DFT results

- sinoite (disilicon dinitride oxide), gold on the silicon site: r2SCAN r_min(Au–N), charge state q = -2 2.00 Å, displacement of Au from the lattice site in charge state -2 0.66 Å, r_min(Au–O), charge state q = -3 2.03 Å, displacement of Au from the lattice site in charge state -3 0.91 Å, r_min(Au–Si), charge state q = -5 2.21 Å, displacement of Au from the lattice site in charge state -5 1.07 Å
- hexagonal boron nitride, gold on the boron site: DD-RSH-CAM r_min(Au–N), charge state q = +1 1.92 Å, displacement of Au from the lattice site in charge state +1 1.26 Å, r_min(Au–N), charge state q = 0 2.06 Å, displacement of Au from the lattice site in charge state 0 1.23 Å, r_min(Au–N), charge state q = -1 2.13 Å, displacement of Au from the lattice site in charge state -1 1.24 Å
- wurtzite gallium nitride (space group No. 186), gold on the gallium site: r2SCAN (remark: this charge state isn't settled) r_min(Au–N), charge state q = 0 2.12 Å, displacement of Au from the lattice site in charge state 0 0.22 Å
- wurtzite AlN (space group P63mc), Au on Al's site: HSE06 r_min(Au–N), charge state q = -2 2.20 Å, displacement of Au from the lattice site in charge state -2 0.19 Å
- ordered In0.125Al0.875N (space group No. 8), gold on the aluminum site, an ordered alloy, on the 4b site with 4 N neighbours at a mean 1.90 Å: HSE06 r_min(Au–N), charge state q = -2 2.21 Å, displacement of Au from the lattice site in charge state -2 0.26 Å